DFT results

α-cristobalite SiO₂(101) surface with 4.9 single silanol groups per nm², band of the bend of OH bonded to La and Si (the 2nd highest in wavenumber of 3 such; one mode per cell) at the reacting site before the step La-O-H* + Hf(NMe2)4 → La-O-Hf(NMe2)3* + HNMe2 (earlier: LaCp3 binds at O-H and loses Cp as CpH, then H2O replaces the grafted group's Cp with OH, releasing CpH (twice)), 1.6 nm² per periodic cell | r²SCAN+rVV10 (remark: not checked against measurements; other bonds also changed, which the equation doesn't show) | integrated IR absorption intensity per cell, polarised along the surface normal: 74 km/mol